First-principles data

We ran PBE on the neutral point defect V_C in C1 Si9 in No. 119 (50-atom cell) and found that its average outward movement of the atoms coordinating the defect site is 0.304 angstrom and its largest displacement magnitude among host-lattice atoms is 0.360 angstrom.

We ran PBE on the point defect Sb_S in Be4 Mg1 S1 Se4 in No. 44 (1 in 5) and found that its cell spin magnetic moment is 1.002 μB and its maximum spin magnetic moment on a single atom is 0.258 μB.

When BaSrLaRuO6 in R3 is calculated with HSE06@PBE, the total magnetic moment per atom is 0.3 μB/atom.

We ran PBEsol on the neutral point defect V_N (next to 4 Mo and 2 Ti) in TiMoN2 (titanium molybdenum nitride) in No. 25 (32-atom cell, from the pure elements) and found that its E_f is 4.1 eV.

We ran PBE+D3(BJ) on a 2D form of HfSnS4 (hafnium tin sulfide) in No. 12 (1 layer) and found that its energy of cleavage is 0.3 J/m².

When MgCd4HgSe3S3 in Cm is calculated with SevenNet-0 (machine-learned potential), the GH is 14.41 GPa, the aggregate Young's modulus Y (VRH) is 39.19 GPa, the max. Γ phonon freq. (computed cell) is 288.2 cm^-1, the energy relative to the composition-weighted average of MgCd4HgSe6 and MgCd4HgS6 in their Cm forms is 7.724 meV atom⁻¹, the Hill-averaged Poisson ratio is 0.360 and the longitudinal wave velocity of the polycrystalline aggregate is 3.620 km/s.

When Pt3Au2Ag intermetallic in No. 38 is calculated with PET-OMAD-S (machine-learned potential), the lowest optical-branch frequency at the BZ center (negative for an imaginary mode) is 47.04 cm^-1.

When a 2D form of platinum(IV) selenide is calculated with HSE06@PBE, the ionization potential (IP) is 6.1 eV.

We ran r2SCAN on the point defect In_Cd in ordered CdSe0.75S0.25 in No. 215 (1 in 16) (remark: doubtful) and found that its substitutional energy is 0.8 eV.

When a lonsdaleite-type elemental tin(10-10) slab (4.0 Å film, hydrogen-capped) is calculated with PBE+D3, the computed minimum direct energy gap is 1.229 eV. When bulk Sn (α, Fd-3m) is measured, the band gap is 0.0 eV (300 K).

We ran PBEsol on the neutral point defect H_i in Ge2 Si3 Sn1 in No. 44 (30-atom cell, from the pure elements) and found that its E_f is 1.3 eV.

When an ordered PbTe0.25S0.25Se0.5(100) slab in No. 139 (15.4 Å film) is calculated with PBEsol, the mean NN distance is 2.923 angstrom, the vertical distance between the film's topmost and bottommost nuclei is 12.73 angstrom and the minimum interatomic distance is 2.790 angstrom.